Compound; System; Functional; Remark; Log10 of the defect's diffusivity in cm²/s (charge +2, at 100 °C); Log10 of the defect's diffusivity in cm²/s (charge +2, at 200 °C); Log10 of the defect's diffusivity in cm²/s (charge +2, at 300 °C); Log10 of the defect's diffusivity in cm²/s (charge +2, at 400 °C)
amorphous InGaZnO4 with an O vacancy, quenched at a rate of 3 K/ps; average over samples; HISS + transition-state theory with r2SCAN prefactors; "a learned potential made the glass; not checked against measurements"; -24.3; -19.3; -16.1; -13.8